Simulation summary

BiSrLi (space group Pnma) was studied in r2SCAN+rVV10, where its density-of-states mass of conduction electrons equals 0.72 m0, its electron effective density of states (Nc) at 300 K equals 1.5e+19 cm^-3, its CB1–CB2 separation equals 0.00 eV, its hole effective mass mp* equals 0.28 m0, its DOS effective mass m*_DOS (holes) equals 0.38 m0 and its VB effective density of states at 300 K equals 5.9e+18 cm^-3.
PdBaKF6 (space group Cm) was studied in DFT (r2SCAN), where its density-of-states mass of conduction electrons equals 9.1 m0, its electron effective density of states (Nc) at 300 K equals 6.9e+20 cm^-3, its energy separation to the next conduction band of the same spin equals 0.45 eV, its hole effective mass mp* equals 32 m0, its DOS effective mass m*_DOS (holes) equals 21 m0 and its VB effective density of states at 300 K equals 2.4e+21 cm^-3.
Within r2SCAN+rVV10, Sn2GeS4 (space group Cm) is found to have a density-of-states mass of conduction electrons of 1.2 m0, an electron effective density of states (Nc) at 300 K of 3.3e+19 cm^-3, a CB1–CB2 separation of 0.49 eV, a hole effective mass mp* of 0.27 m0, a DOS effective mass m*_DOS (holes) of 0.41 m0 and a VB effective density of states at 300 K of 6.5e+18 cm^-3.
(NH4)2MgF4 (space group P21/c) was studied in hybrid DFT (HSE06), where its calculated Eg equals 8.63 eV.